{"formula": "Zn2Cd3Se4Te(010) surface", "sg": "Cm", "case": "thickness t = 6.5 Å", "xc": "SCAN", "remark": "doubtful: it includes the strain energy of another functional's geometry", "surface energy [J/m²]": 0.37}
{"formula": "L12 Ag3Mg(111) surface", "case": "thickness t = 7.1 Å", "xc": "r2SCAN+D4", "remark": "doubtful: it includes the strain energy of another functional's geometry", "surface energy [J/m²]": 1.07}
{"formula": "Al2InN2P(11-20) surface", "sg": "P3m1", "case": "thickness t = 6.9 Å", "xc": "AM05", "remark": "doubtful: it includes the strain energy of another functional's geometry", "surface energy [J/m²]": 0.87}
{"formula": "B2 FeTi(110) surface", "case": "thickness t = 8.2 Å", "xc": "r2SCAN+rVV10", "remark": "doubtful: it includes the strain energy of another functional's geometry", "surface energy [J/m²]": 3.22}
{"formula": "wurtzite MgSe(11-20) surface", "sg": "P63mc", "case": "thickness t = 8.4 Å", "xc": "DFT-LDA", "remark": "doubtful: it includes the strain energy of another functional's geometry", "surface energy [J/m²]": 0.54}
{"formula": "CdPb4STe4(11-20) surface", "sg": "R3m", "case": "thickness t = 4.4 Å", "xc": "DFT (PBEsol)", "surface energy [J/m²]": 0.22}
{"formula": "CoTiSi(10-10) surface", "sg": "P-62m", "case": "thickness t = 5.2 Å", "xc": "MACE-MPA-0 (machine-learned potential)", "surface energy [J/m²]": 2.65}
{"formula": "orthorhombic InAgS2(010) surface", "case": "thickness t = 4.1 Å", "xc": "SCAN", "remark": "doubtful: it includes the strain energy of another functional's geometry", "surface energy [J/m²]": 0.39}
{"formula": "antifluorite Mg2Ge", "sg": "Fm-3m", "case": "(311) surface, 9.6 Å film", "xc": "r2SCAN meta-GGA", "surface energy [J/m²]": 1.31}
{"formula": "bcc Fe", "sg": "Im-3m", "case": "(110) surface, 7.9 Å film", "experimental value": "Fe (Im-3m): mean surface energy = 2.17 J/m²", "xc": "r2SCAN meta-GGA", "remark": "doubtful: it includes the strain energy of another functional's geometry", "surface energy [J/m²]": 2.45}
{"formula": "PbTe(010) surface", "sg": "P63/mmc", "case": "thickness t = 7.7 Å", "xc": "PET-OMAD-S (machine-learned potential)", "surface energy [J/m²]": 0.27}
{"formula": "CoIrSi2(100) surface", "sg": "P21", "case": "thickness t = 9.1 Å", "xc": "MS2", "remark": "doubtful: it includes the strain energy of another functional's geometry", "surface energy [J/m²]": 2.47}
{"formula": "BiNaS2(11-20) surface", "sg": "R-3m", "case": "thickness t = 12.2 Å", "xc": "DFT (PBE)", "surface energy [J/m²]": 0.40}
{"formula": "MoWSi4(100) surface", "sg": "C2/m", "case": "thickness t = 12.2 Å", "xc": "MACE-MPA-0 (machine-learned potential)", "surface energy [J/m²]": 2.24}
{"formula": "Ga2In3P4As(11-20) surface", "sg": "R3m", "case": "thickness t = 4.1 Å", "xc": "PET-OMAD-S (machine-learned potential)", "surface energy [J/m²]": 0.56}
{"formula": "In2AlP2As", "sg": "P3m1", "case": "(11-20) surface, 8.3 Å film", "xc": "r2SCAN+D3(BJ)", "remark": "doubtful: it includes the strain energy of another functional's geometry", "surface energy [J/m²]": 0.86}